DFT results

When Al$_{2}$TeSe$_{2}$ (I4$_{1}$md) is calculated with r2SCAN+rVV10, the vibrational free energy F$_{vib}$ at T = 50 K is 36 meV atom⁻¹, the vibrational free energy F$_{vib}$ at T = 100 K is 31 meV atom⁻¹, the vibrational free energy F$_{vib}$ at T = 200 K is 11 meV atom⁻¹, the vibrational free energy F$_{vib}$ at T = 298 K is -19 meV atom⁻¹, the vibrational free energy F$_{vib}$ at T = 600 K is -152 meV atom⁻¹ and the vibrational free energy F$_{vib}$ at T = 1000 K is -388 meV atom⁻¹.
When Cu$_{2}$MnGeSe$_{4}$ (Pmn2$_{1}$) is calculated with r2SCAN, the vibrational free energy F$_{vib}$ at T = 50 K is 27 meV atom⁻¹, the vibrational free energy F$_{vib}$ at T = 100 K is 22 meV atom⁻¹, the vibrational free energy F$_{vib}$ at T = 200 K is 0.0 meV atom⁻¹, the vibrational free energy F$_{vib}$ at T = 298 K is -34 meV atom⁻¹, the vibrational free energy F$_{vib}$ at T = 600 K is -180 meV atom⁻¹ and the vibrational free energy F$_{vib}$ at T = 1000 K is -433 meV atom⁻¹.
When tin selenohypodiphosphate (P2$_{1}$/c) is calculated with r2SCAN+rVV10, the vibrational free energy F$_{vib}$ at T = 50 K is 29 meV atom⁻¹, the vibrational free energy F$_{vib}$ at T = 100 K is 23 meV atom⁻¹, the vibrational free energy F$_{vib}$ at T = 200 K is -2 meV atom⁻¹, the vibrational free energy F$_{vib}$ at T = 298 K is -38 meV atom⁻¹, the vibrational free energy F$_{vib}$ at T = 600 K is -190 meV atom⁻¹ and the vibrational free energy F$_{vib}$ at T = 1000 K is -451 meV atom⁻¹.
We ran r2SCAN on RbScO2 (R-3m) and found that its vibrational free energy F$_{vib}$ at T = 50 K is 53 meV atom⁻¹, its vibrational free energy F$_{vib}$ at T = 100 K is 51 meV atom⁻¹, its vibrational free energy F$_{vib}$ at T = 200 K is 39 meV atom⁻¹, its vibrational free energy F$_{vib}$ at T = 298 K is 20 meV atom⁻¹, its vibrational free energy F$_{vib}$ at T = 600 K is -80 meV atom⁻¹ and its vibrational free energy F$_{vib}$ at T = 1000 K is -269 meV atom⁻¹.
When Cu$_{2}$NiSiS$_{4}$ (Fmm2) is calculated with r2SCAN, the vibrational free energy F$_{vib}$ at T = 50 K is 44 meV atom⁻¹, the vibrational free energy F$_{vib}$ at T = 100 K is 42 meV atom⁻¹, the vibrational free energy F$_{vib}$ at T = 200 K is 27 meV atom⁻¹, the vibrational free energy F$_{vib}$ at T = 298 K is 3 meV atom⁻¹, the vibrational free energy F$_{vib}$ at T = 600 K is -110 meV atom⁻¹ and the vibrational free energy F$_{vib}$ at T = 1000 K is -318 meV atom⁻¹.
We ran r2SCAN on NiZr$_{2}$S$_{4}$ (Cm) and found that its vibrational free energy F$_{vib}$ at T = 50 K is 42 meV atom⁻¹, its vibrational free energy F$_{vib}$ at T = 100 K is 40 meV atom⁻¹, its vibrational free energy F$_{vib}$ at T = 200 K is 26 meV atom⁻¹, its vibrational free energy F$_{vib}$ at T = 298 K is 3 meV atom⁻¹, its vibrational free energy F$_{vib}$ at T = 600 K is -108 meV atom⁻¹ and its vibrational free energy F$_{vib}$ at T = 1000 K is -315 meV atom⁻¹.
We ran r2SCAN on Ca$_{2}$Zn(BO$_{3}$)$_{2}$ (C2/m) and found that its vibrational free energy F$_{vib}$ at T = 50 K is 88 meV atom⁻¹, its vibrational free energy F$_{vib}$ at T = 100 K is 86 meV atom⁻¹, its vibrational free energy F$_{vib}$ at T = 200 K is 78 meV atom⁻¹, its vibrational free energy F$_{vib}$ at T = 298 K is 63 meV atom⁻¹, its vibrational free energy F$_{vib}$ at T = 600 K is -17 meV atom⁻¹ and its vibrational free energy F$_{vib}$ at T = 1000 K is -173 meV atom⁻¹.
When Y$_{4}$N$_{2}$Te$_{2}$S (C2/m) is calculated with r2SCAN, the vibrational free energy F$_{vib}$ at T = 50 K is 41 meV atom⁻¹, the vibrational free energy F$_{vib}$ at T = 100 K is 37 meV atom⁻¹, the vibrational free energy F$_{vib}$ at T = 200 K is 20 meV atom⁻¹, the vibrational free energy F$_{vib}$ at T = 298 K is -7 meV atom⁻¹, the vibrational free energy F$_{vib}$ at T = 600 K is -131 meV atom⁻¹ and the vibrational free energy F$_{vib}$ at T = 1000 K is -353 meV atom⁻¹.
When Sc$_{6}$MoO$_{12}$ (R$\bar{3}$) is calculated with r2SCAN, the vibrational free energy F$_{vib}$ at T = 50 K is 69 meV atom⁻¹, the vibrational free energy F$_{vib}$ at T = 100 K is 68 meV atom⁻¹, the vibrational free energy F$_{vib}$ at T = 200 K is 61 meV atom⁻¹, the vibrational free energy F$_{vib}$ at T = 298 K is 47 meV atom⁻¹, the vibrational free energy F$_{vib}$ at T = 600 K is -31 meV atom⁻¹ and the vibrational free energy F$_{vib}$ at T = 1000 K is -191 meV atom⁻¹.
We ran r2SCAN+U on Pr2NiO4 (P42/ncm) and found that its vibrational free energy F$_{vib}$ at T = 50 K is 53 meV atom⁻¹, its vibrational free energy F$_{vib}$ at T = 100 K is 51 meV atom⁻¹, its vibrational free energy F$_{vib}$ at T = 200 K is 40 meV atom⁻¹, its vibrational free energy F$_{vib}$ at T = 298 K is 19 meV atom⁻¹, its vibrational free energy F$_{vib}$ at T = 600 K is -82 meV atom⁻¹ and its vibrational free energy F$_{vib}$ at T = 1000 K is -273 meV atom⁻¹.
When Sr$_{6}$Sc$_{2}$Al$_{4}$O$_{15}$ (C2) is calculated with r2SCAN, the vibrational free energy F$_{vib}$ at T = 50 K is 65 meV atom⁻¹, the vibrational free energy F$_{vib}$ at T = 100 K is 64 meV atom⁻¹, the vibrational free energy F$_{vib}$ at T = 200 K is 53 meV atom⁻¹, the vibrational free energy F$_{vib}$ at T = 298 K is 35 meV atom⁻¹, the vibrational free energy F$_{vib}$ at T = 600 K is -56 meV atom⁻¹ and the vibrational free energy F$_{vib}$ at T = 1000 K is -232 meV atom⁻¹.
We ran r2SCAN+rVV10 on Ag$_{2}$InGaSe$_{4}$ (I$\bar{4}$) and found that its vibrational free energy F$_{vib}$ at T = 50 K is 23 meV atom⁻¹, its vibrational free energy F$_{vib}$ at T = 100 K is 15 meV atom⁻¹, its vibrational free energy F$_{vib}$ at T = 200 K is -12 meV atom⁻¹, its vibrational free energy F$_{vib}$ at T = 298 K is -51 meV atom⁻¹, its vibrational free energy F$_{vib}$ at T = 600 K is -215 meV atom⁻¹ and its vibrational free energy F$_{vib}$ at T = 1000 K is -490 meV atom⁻¹.
When SrAuO$_{2}$ (C2/m) is calculated with r2SCAN, the vibrational free energy F$_{vib}$ at T = 50 K is 48 meV atom⁻¹, the vibrational free energy F$_{vib}$ at T = 100 K is 44 meV atom⁻¹, the vibrational free energy F$_{vib}$ at T = 200 K is 28 meV atom⁻¹, the vibrational free energy F$_{vib}$ at T = 298 K is 4 meV atom⁻¹, the vibrational free energy F$_{vib}$ at T = 600 K is -112 meV atom⁻¹ and the vibrational free energy F$_{vib}$ at T = 1000 K is -323 meV atom⁻¹.
We ran r2SCAN on NiAs-type IrSn (P6$_{3}$/mmc) and found that its vibrational free energy F$_{vib}$ at T = 50 K is 23 meV atom⁻¹, its vibrational free energy F$_{vib}$ at T = 100 K is 17 meV atom⁻¹, its vibrational free energy F$_{vib}$ at T = 200 K is -7 meV atom⁻¹, its vibrational free energy F$_{vib}$ at T = 298 K is -43 meV atom⁻¹, its vibrational free energy F$_{vib}$ at T = 600 K is -197 meV atom⁻¹ and its vibrational free energy F$_{vib}$ at T = 1000 K is -461 meV atom⁻¹.
We ran r2SCAN on LaNiIn (P$\bar{6}$2m) and found that its vibrational free energy F$_{vib}$ at T = 50 K is 18 meV atom⁻¹, its vibrational free energy F$_{vib}$ at T = 100 K is 11 meV atom⁻¹, its vibrational free energy F$_{vib}$ at T = 200 K is -18 meV atom⁻¹, its vibrational free energy F$_{vib}$ at T = 298 K is -58 meV atom⁻¹, its vibrational free energy F$_{vib}$ at T = 600 K is -227 meV atom⁻¹ and its vibrational free energy F$_{vib}$ at T = 1000 K is -510 meV atom⁻¹.
We ran r2SCAN on BaCu$_{4}$TiO(PO$_{4}$)$_{4}$ (P42$_{1}$2) and found that its vibrational free energy F$_{vib}$ at T = 50 K is 86 meV atom⁻¹, its vibrational free energy F$_{vib}$ at T = 100 K is 84 meV atom⁻¹, its vibrational free energy F$_{vib}$ at T = 200 K is 76 meV atom⁻¹, its vibrational free energy F$_{vib}$ at T = 298 K is 61 meV atom⁻¹, its vibrational free energy F$_{vib}$ at T = 600 K is -17 meV atom⁻¹ and its vibrational free energy F$_{vib}$ at T = 1000 K is -173 meV atom⁻¹.
When IrBiP (P2$_{1}$/c) is calculated with r2SCAN, the vibrational free energy F$_{vib}$ at T = 50 K is 37 meV atom⁻¹, the vibrational free energy F$_{vib}$ at T = 100 K is 33 meV atom⁻¹, the vibrational free energy F$_{vib}$ at T = 200 K is 16 meV atom⁻¹, the vibrational free energy F$_{vib}$ at T = 298 K is -12 meV atom⁻¹, the vibrational free energy F$_{vib}$ at T = 600 K is -138 meV atom⁻¹ and the vibrational free energy F$_{vib}$ at T = 1000 K is -364 meV atom⁻¹.
When NiTaO4 (P2/c) is calculated with r2SCAN+U, the vibrational free energy F$_{vib}$ at T = 50 K is 70 meV atom⁻¹, the vibrational free energy F$_{vib}$ at T = 100 K is 69 meV atom⁻¹, the vibrational free energy F$_{vib}$ at T = 200 K is 61 meV atom⁻¹, the vibrational free energy F$_{vib}$ at T = 298 K is 47 meV atom⁻¹, the vibrational free energy F$_{vib}$ at T = 600 K is -33 meV atom⁻¹ and the vibrational free energy F$_{vib}$ at T = 1000 K is -195 meV atom⁻¹.
When GaRhF$_{6}$ (R$\bar{3}$) is calculated with r2SCAN, the vibrational free energy F$_{vib}$ at T = 50 K is 60 meV atom⁻¹, the vibrational free energy F$_{vib}$ at T = 100 K is 59 meV atom⁻¹, the vibrational free energy F$_{vib}$ at T = 200 K is 50 meV atom⁻¹, the vibrational free energy F$_{vib}$ at T = 298 K is 33 meV atom⁻¹, the vibrational free energy F$_{vib}$ at T = 600 K is -57 meV atom⁻¹ and the vibrational free energy F$_{vib}$ at T = 1000 K is -232 meV atom⁻¹.
When LaAsO$_{3}$ (P2$_{1}$/c) is calculated with r2SCAN, the vibrational free energy F$_{vib}$ at T = 50 K is 58 meV atom⁻¹, the vibrational free energy F$_{vib}$ at T = 100 K is 56 meV atom⁻¹, the vibrational free energy F$_{vib}$ at T = 200 K is 44 meV atom⁻¹, the vibrational free energy F$_{vib}$ at T = 298 K is 24 meV atom⁻¹, the vibrational free energy F$_{vib}$ at T = 600 K is -76 meV atom⁻¹ and the vibrational free energy F$_{vib}$ at T = 1000 K is -264 meV atom⁻¹.
We ran r2SCAN on silver arsenate (C2/c) and found that its vibrational free energy F$_{vib}$ at T = 50 K is 52 meV atom⁻¹, its vibrational free energy F$_{vib}$ at T = 100 K is 47 meV atom⁻¹, its vibrational free energy F$_{vib}$ at T = 200 K is 29 meV atom⁻¹, its vibrational free energy F$_{vib}$ at T = 298 K is 2 meV atom⁻¹, its vibrational free energy F$_{vib}$ at T = 600 K is -120 meV atom⁻¹ and its vibrational free energy F$_{vib}$ at T = 1000 K is -337 meV atom⁻¹.
When ScPdGe (P$\bar{6}$2m) is calculated with r2SCAN, the vibrational free energy F$_{vib}$ at T = 50 K is 30 meV atom⁻¹, the vibrational free energy F$_{vib}$ at T = 100 K is 26 meV atom⁻¹, the vibrational free energy F$_{vib}$ at T = 200 K is 7 meV atom⁻¹, the vibrational free energy F$_{vib}$ at T = 298 K is -24 meV atom⁻¹, the vibrational free energy F$_{vib}$ at T = 600 K is -159 meV atom⁻¹ and the vibrational free energy F$_{vib}$ at T = 1000 K is -399 meV atom⁻¹.
When Zn$_{3}$ScGaO$_{6}$ (R3m) is calculated with r2SCAN, the vibrational free energy F$_{vib}$ at T = 50 K is 64 meV atom⁻¹, the vibrational free energy F$_{vib}$ at T = 100 K is 63 meV atom⁻¹, the vibrational free energy F$_{vib}$ at T = 200 K is 54 meV atom⁻¹, the vibrational free energy F$_{vib}$ at T = 298 K is 38 meV atom⁻¹, the vibrational free energy F$_{vib}$ at T = 600 K is -49 meV atom⁻¹ and the vibrational free energy F$_{vib}$ at T = 1000 K is -219 meV atom⁻¹.
We ran r2SCAN on AgMgF$_{6}$ (P$\bar{1}$) and found that its vibrational free energy F$_{vib}$ at T = 50 K is 52 meV atom⁻¹, its vibrational free energy F$_{vib}$ at T = 100 K is 50 meV atom⁻¹, its vibrational free energy F$_{vib}$ at T = 200 K is 39 meV atom⁻¹, its vibrational free energy F$_{vib}$ at T = 298 K is 18 meV atom⁻¹, its vibrational free energy F$_{vib}$ at T = 600 K is -83 meV atom⁻¹ and its vibrational free energy F$_{vib}$ at T = 1000 K is -275 meV atom⁻¹.
We ran r2SCAN on Ni$_{21}$InB$_{20}$ (Pm$\bar{3}$m) and found that its vibrational free energy F$_{vib}$ at T = 50 K is 71 meV atom⁻¹, its vibrational free energy F$_{vib}$ at T = 100 K is 69 meV atom⁻¹, its vibrational free energy F$_{vib}$ at T = 200 K is 60 meV atom⁻¹, its vibrational free energy F$_{vib}$ at T = 298 K is 44 meV atom⁻¹, its vibrational free energy F$_{vib}$ at T = 600 K is -41 meV atom⁻¹ and its vibrational free energy F$_{vib}$ at T = 1000 K is -208 meV atom⁻¹.
When SnSb2Te4 (R-3m) is calculated with r2SCAN+rVV10, the vibrational free energy F$_{vib}$ at T = 50 K is 14 meV atom⁻¹, the vibrational free energy F$_{vib}$ at T = 100 K is 5 meV atom⁻¹, the vibrational free energy F$_{vib}$ at T = 200 K is -29 meV atom⁻¹, the vibrational free energy F$_{vib}$ at T = 298 K is -74 meV atom⁻¹, the vibrational free energy F$_{vib}$ at T = 600 K is -258 meV atom⁻¹ and the vibrational free energy F$_{vib}$ at T = 1000 K is -563 meV atom⁻¹.
We ran r2SCAN+rVV10 on Cd$_{3}$Se$_{2}$S (Cc) and found that its vibrational free energy F$_{vib}$ at T = 50 K is 25 meV atom⁻¹, its vibrational free energy F$_{vib}$ at T = 100 K is 18 meV atom⁻¹, its vibrational free energy F$_{vib}$ at T = 200 K is -8 meV atom⁻¹, its vibrational free energy F$_{vib}$ at T = 298 K is -45 meV atom⁻¹, its vibrational free energy F$_{vib}$ at T = 600 K is -203 meV atom⁻¹ and its vibrational free energy F$_{vib}$ at T = 1000 K is -471 meV atom⁻¹.
When Y$_{2}$MgZrO$_{6}$ (P2$_{1}$/c) is calculated with r2SCAN, the vibrational free energy F$_{vib}$ at T = 50 K is 63 meV atom⁻¹, the vibrational free energy F$_{vib}$ at T = 100 K is 62 meV atom⁻¹, the vibrational free energy F$_{vib}$ at T = 200 K is 53 meV atom⁻¹, the vibrational free energy F$_{vib}$ at T = 298 K is 37 meV atom⁻¹, the vibrational free energy F$_{vib}$ at T = 600 K is -49 meV atom⁻¹ and the vibrational free energy F$_{vib}$ at T = 1000 K is -220 meV atom⁻¹.
We ran r2SCAN on lithium scandium tetrafluoride (I4$_{1}$/a) and found that its vibrational free energy F$_{vib}$ at T = 50 K is 60 meV atom⁻¹, its vibrational free energy F$_{vib}$ at T = 100 K is 59 meV atom⁻¹, its vibrational free energy F$_{vib}$ at T = 200 K is 50 meV atom⁻¹, its vibrational free energy F$_{vib}$ at T = 298 K is 34 meV atom⁻¹, its vibrational free energy F$_{vib}$ at T = 600 K is -53 meV atom⁻¹ and its vibrational free energy F$_{vib}$ at T = 1000 K is -225 meV atom⁻¹.
We ran r2SCAN+rVV10 on InSbS$_{4}$ (P2/m) and found that its vibrational free energy F$_{vib}$ at T = 50 K is 38 meV atom⁻¹, its vibrational free energy F$_{vib}$ at T = 100 K is 34 meV atom⁻¹, its vibrational free energy F$_{vib}$ at T = 200 K is 18 meV atom⁻¹, its vibrational free energy F$_{vib}$ at T = 298 K is -8 meV atom⁻¹, its vibrational free energy F$_{vib}$ at T = 600 K is -130 meV atom⁻¹ and its vibrational free energy F$_{vib}$ at T = 1000 K is -351 meV atom⁻¹.
We ran r2SCAN on SrZrGeO$_{5}$ (C2/c) and found that its vibrational free energy F$_{vib}$ at T = 50 K is 65 meV atom⁻¹, its vibrational free energy F$_{vib}$ at T = 100 K is 63 meV atom⁻¹, its vibrational free energy F$_{vib}$ at T = 200 K is 53 meV atom⁻¹, its vibrational free energy F$_{vib}$ at T = 298 K is 35 meV atom⁻¹, its vibrational free energy F$_{vib}$ at T = 600 K is -57 meV atom⁻¹ and its vibrational free energy F$_{vib}$ at T = 1000 K is -234 meV atom⁻¹.
When weberite lead antimonate (Ima2) is calculated with r2SCAN, the vibrational free energy F$_{vib}$ at T = 50 K is 58 meV atom⁻¹, the vibrational free energy F$_{vib}$ at T = 100 K is 56 meV atom⁻¹, the vibrational free energy F$_{vib}$ at T = 200 K is 43 meV atom⁻¹, the vibrational free energy F$_{vib}$ at T = 298 K is 22 meV atom⁻¹, the vibrational free energy F$_{vib}$ at T = 600 K is -80 meV atom⁻¹ and the vibrational free energy F$_{vib}$ at T = 1000 K is -272 meV atom⁻¹.